B2GP-PLYP-D3(BJ)//ωB97X-D3(BJ) run on gas-phase dissociative electron attachment e⁻ + RhCp(CO)(PH3) → Rh(CO)(PH3)⁻ + Cp (remark: not checked against measurements) finished: thermodynamic energy threshold E_thr at 0 K = 2.16 eV
CCSD(T)//ωB97X-D3(BJ) run on the gas-phase dissociative electron attachment e⁻ + PH2 → PH⁻ + H (remark: not checked against measurements) finished: thermodynamic energy threshold E_thr at 0 K = 2.27 eV
r2SCAN-D4//ωB97X-D3(BJ) run on gas-phase dissociative electron attachment e⁻ + TaCl(OEt) → TaCl + OEt⁻ (remark: not checked against measurements; a ground state's spin is unsure) finished: thermodynamic energy threshold E_thr at 0 K = 4.06 eV
r2SCAN-D4//ωB97X-D3(BJ) run on dissociative (e,2e) reaction of gas-phase CrO₂Br leading to neutral CrOBr and the O⁺ ion (remark: not checked against measurements) finished: thermodynamic energy threshold E_thr at 0 K = 18.82 eV